First-principles data

| formula | space group | case | method | shortest P–P distance [Å] | d_min(P–W) [Å] | d_min(P–Si) [Å] | shortest W–W distance [Å] | d_min(W–Si) [Å] | shortest Si–Si distance [Å] |
|---|---|---|---|---|---|---|---|---|---|
| WSi2 | I4/mmm | randomly placed P atoms on Si sites, 3.2 per 100 lattice sites, or 5% of the Si sites | PBEsol | 2.70 | 2.53 | 2.59 | 3.13 | 2.56 | 2.56 |